a-InGaZnO4 at a low density of 4.75 g/cm³, Ga atom (bonded to 4 O; 3.95 Å from the defect) at an O vacancy (charge +2; the missing O was bonded to 2 In, 1 Ga and 1 Zn; nearest metals Ga at 2.1 Å, In at 2.2 Å, In at 2.7 Å, Zn at 2.9 Å and Ga at 3.1 Å) / LAK on r2SCAN geometries (remark: such values missed their lab check; a learned potential made the glass; includes a lasting rearrangement of the glass) / quadrupole coupling C_Q of ⁷¹Ga -18.2 MHz
amorphous ternary oxide containing indium and gallium in a mole ratio of 3 to 1, Ga atom (bonded to 5 O at 1.89 to 2.18 Å), melt-quench model no. 2, without defects / DFT-r2SCAN (remark: such values missed their lab check; a learned potential made the glass) / quadrupole coupling C_Q of ⁷¹Ga -6.9 MHz / field-gradient asymmetry η 0.66
non-crystalline In–Ga–Zn oxide with [In]:[Ga]:[Zn] = 2:1:1, Ga atom (bonded to 4 O at 1.80 to 1.90 Å), melt-quench model no. 3, without defects / r2SCAN with semicore states (remark: such values missed their lab check; a learned potential made the glass) / quadrupole coupling C_Q of ⁷¹Ga 19.0 MHz
amorphous ternary oxide containing indium and gallium in a mole ratio of 1 to 5, Ga atom (bonded to 4 O; 2.91 Å from the defect) at an O vacancy holding one H (charge +1; as H on metal; the missing O was bonded to 1 In and 3 Ga; nearest metals Ga at 2.0 Å, In at 2.3 Å, Ga at 2.4 Å, Ga at 2.9 Å and In at 3.6 Å) / DFT-r2SCAN (remark: such values missed their lab check; a learned potential made the glass) / quadrupole coupling C_Q of ⁷¹Ga 13.2 MHz / field-gradient asymmetry η 0.75
amorphous ternary oxide containing indium and gallium in a mole ratio of 1 to 1, Ga atom (bonded to 4 O; 3.22 Å from the defect) at an O vacancy (charge 0; the missing O was bonded to 3 In; nearest metals In at 1.8 Å, In at 2.0 Å, In at 2.0 Å, Ga at 3.2 Å and In at 3.6 Å) / HSE06 on r2SCAN geometries (remark: such values missed their lab check; a learned potential made the glass) / quadrupole coupling C_Q of ⁷¹Ga 19.4 MHz
non-crystalline In–Ga–Zn oxide with [In]:[Ga]:[Zn] = 2:1:2, Ga atom (bonded to 6 O at 1.89 to 2.10 Å), melt-quench model no. 4, without defects / DFT-r2SCAN (remark: such values missed their lab check; a learned potential made the glass; the sign means little, as η is near 1) / quadrupole coupling C_Q of ⁷¹Ga 14.2 MHz / field-gradient asymmetry η 0.92
amorphous In-Ga-Zn oxide (In:Ga:Zn = 1:3:2), Ga atom (bonded to 5 O at 1.86 to 2.02 Å), defect-free, quenched sample 3 / HSE06 on r2SCAN geometries (remark: such values missed their lab check; a learned potential made the glass) / quadrupole coupling C_Q of ⁷¹Ga 23.9 MHz
amorphous In-Ga-Zn oxide (In:Ga:Zn = 2:2:1), Ga atom (bonded to 4 O; 3.71 Å from the defect) at interstitial H (charge -1; as H on metal; nearest metals In at 1.7 Å, Ga at 2.5 Å, Ga at 2.6 Å, Ga at 3.3 Å and Ga at 3.3 Å) / DFT-r2SCAN (remark: such values missed their lab check; a learned potential made the glass; the structure isn't a minimum in HSE06; usually not the lowest form at this charge) / quadrupole coupling C_Q of ⁷¹Ga -21.2 MHz / field-gradient asymmetry η 0.15
Ga2O3 in the amorphous phase, Ga atom (bonded to 5 O; to 4 O without the defect; 3.41 Å from the defect) at an O vacancy holding two H (charge 0; as two H on metals; the missing O was bonded to 3 Ga; nearest metals Ga at 1.6 Å, Ga at 1.8 Å, Ga at 2.7 Å, Ga at 2.8 Å and Ga at 3.4 Å) / LAK on r2SCAN geometries (remark: such values missed their lab check; a learned potential made the glass) / quadrupole coupling C_Q of ⁷¹Ga 20.1 MHz
amorphous In-Ga oxide (In:Ga = 1:2), Ga atom (bonded to 4 O; 3.67 Å from the defect) at an O vacancy holding one H (charge -1; as H on metal; the missing O was bonded to 4 In; nearest metals In at 2.0 Å, In at 2.1 Å, In at 2.2 Å, In at 2.8 Å and Ga at 3.3 Å) / LAK on r2SCAN geometries (remark: such values missed their lab check; a learned potential made the glass; metals trap two of the electrons, and in HSE06 such forms are almost never as stable as charge +1) / quadrupole coupling C_Q of ⁷¹Ga 21.1 MHz
non-crystalline In–Ga–Zn oxide with [In]:[Ga]:[Zn] = 2:3:1, Ga atom (neighbours O at 1.78, 1.94 and 1.95 Å; H at 1.54 Å; nearest metal Ga at 3.08 Å; 1.54 Å from the defect) at interstitial H (charge -1; as H on metal; nearest metals Ga at 1.5 Å, Ga at 1.9 Å, Ga at 3.1 Å, Ga at 3.6 Å and In at 3.8 Å) / LAK on r2SCAN geometries (remark: such values missed their lab check; a learned potential made the glass; usually not the lowest form at this charge; includes a lasting rearrangement of the glass) / quadrupole coupling C_Q of ⁷¹Ga -25.8 MHz / field-gradient asymmetry η 0.88
non-crystalline In–Ga–Zn oxide with [In]:[Ga]:[Zn] = 1:2:1, Ga atom (bonded to 5 O; 3.45 Å from the defect) at interstitial H (charge +1; as a hydroxyl; nearest metals In at 2.5 Å, Ga at 2.5 Å, In at 2.6 Å, Ga at 3.0 Å and Ga at 3.0 Å) / HSE06 on r2SCAN geometries (remark: such values missed their lab check; a learned potential made the glass; includes a lasting rearrangement of the glass) / quadrupole coupling C_Q of ⁷¹Ga -17.5 MHz
amorphous In-Ga-Zn oxide (In:Ga:Zn = 1:4:1), Ga atom (bonded to 5 O; 2.60 Å from the defect) at interstitial H (charge +1; as a hydroxyl; nearest metals Ga at 2.4 Å, Ga at 2.5 Å, Ga at 2.6 Å, Ga at 2.6 Å and In at 2.7 Å) / HSE06 on r2SCAN geometries (remark: such values missed their lab check; a learned potential made the glass) / quadrupole coupling C_Q of ⁷¹Ga 7.7 MHz
non-crystalline In–Ga–Zn oxide with [In]:[Ga]:[Zn] = 4:1:1, Ga atom (bonded to 4 O; 2.53 Å from the defect) at an O vacancy holding two H (charge +2; as one H on metal and a hydroxyl; the missing O was bonded to 3 In and 1 Ga; nearest metals In at 2.2 Å, In at 2.2 Å, In at 2.3 Å, Ga at 2.4 Å and In at 3.1 Å) / DFT-r2SCAN (remark: such values missed their lab check; a learned potential made the glass) / quadrupole coupling C_Q of ⁷¹Ga 18.3 MHz / field-gradient asymmetry η 0.34
amorphous Ga-Zn oxide (Ga:Zn = 2:1), Ga atom (bonded to 4 O; 2.39 Å from the defect) at an O vacancy (charge +2; the missing O was bonded to 3 Ga; nearest metals Ga at 2.4 Å, Ga at 2.5 Å, Ga at 2.6 Å, Ga at 2.8 Å and Zn at 3.0 Å) / DFT-r2SCAN (remark: such values missed their lab check; a learned potential made the glass; includes a lasting rearrangement of the glass) / quadrupole coupling C_Q of ⁷¹Ga -18.3 MHz / field-gradient asymmetry η 0.27
amorphous ternary oxide containing gallium and zinc in a mole ratio of 5 to 1, Ga atom (bonded to 5 O; 3.12 Å from the defect) at an O vacancy holding one H (charge +1; as H on metal; the missing O was bonded to 3 Ga; nearest metals Ga at 1.8 Å, Ga at 2.0 Å, Ga at 2.0 Å, Zn at 3.2 Å and Ga at 3.4 Å) / LAK on r2SCAN geometries (remark: such values missed their lab check; a learned potential made the glass; includes a lasting rearrangement of the glass) / quadrupole coupling C_Q of ⁷¹Ga 7.5 MHz